DFT results

Calculations on α-Cs<sub>2</sub>MoO<sub>4</sub>(1 1 1) with r2SCAN+rVV10 yield a γ<sub>surf</sub> of 0.3 J m⁻².
Calculations on tetragonal LiIn<sub>7</sub>Te<sub>4</sub>Se<sub>16</sub> in I-4, no. 82 with r2SCAN+rVV10 yield a mass density of 5.50 g/cc, an energy relative to competing phases of 57 meV/atom, an atomization energy per atom of 3.08 eV per atom and a DOS at the Fermi level of 0.26 per eV per atom.
With r²SCAN, we obtain for monoclinic CrTe<sub>5</sub> in P2/m, no. 10 a bulk modulus B<sub>0</sub> of 30 GPa.
Calculations on tetragonal In<sub>4</sub>As<sub>3</sub>S(2 1 1) in I-42m, no. 121 with r2SCAN+rVV10 yield a γ<sub>surf</sub> of 0.5 J m⁻².
Calculations on the (001) surface of Pd5AgP in P4/mmm with r²SCAN yield a γ<sub>surf</sub> of 1.3 J m⁻².
Calculations on trigonal Li<sub>2</sub>ZrBr<sub>6</sub> in P-31m, no. 162 with r2SCAN+rVV10 yield a G of 10 GPa and an E-modulus of 26 GPa.
With r²SCAN, we obtain for orthorhombic Hf<sub>3</sub>Zr<sub>6</sub>N in Cmc2<sub>1</sub>, no. 36 an atomic volume of 21 Å^3/atom.
Calculations on tetragonal NbRh<sub>4</sub>In<sub>3</sub>(1 1 4) in I4/mmm, no. 139 with r²SCAN yield an O adsorption energy (r2SCAN) of -0.79 eV, an E<sub>ads</sub> of CO (r2SCAN) of -1.72 eV and a difference in adsorption energy (O minus CO) at the r2SCAN level of 0.925 eV.
Calculations on 8H-SiC in P63mc with r2SCAN+rVV10, averaged at 300 K yield an average hole effective mass of 1.20 m_e. In experiments on SiC (6H, P63mc), the hole mass is 1 m_e.
Calculations on tetragonal LaCoSb<sub>2</sub>(1 0 1) in P4/nmm, no. 129 (slab: large) with learned potential, on a structure that it relaxed and DFT didn't yield a ΔE_C* (MLFF energy and relaxation, not DFT-relaxed) of 2.35 eV, a ΔE_O* (MLFF energy and relaxation, not DFT-relaxed) of -1.54 eV and an adsorption energy of C relative to that of O from a machine-learned potential, on a structure relaxed with that potential rather than DFT of 3.886 eV.
With the study of a defect (r2SCAN, against HSE06's band edges), we obtain for a Ni-for-Zr substitution (Ni<sub>Zr</sub>) in orthorhombic Bi<sub>2</sub>ZrO<sub>5</sub> in Pnma, no. 62 a defect formation enthalpy at mid-gap E<sub>F</sub> under the growth conditions most favourable to the defect of 0.40 eV.
With r²SCAN, we obtain for orthorhombic Hf<sub>3</sub>PdC in Cmcm, no. 63 a G of 80 GPa and an E-modulus of 207 GPa.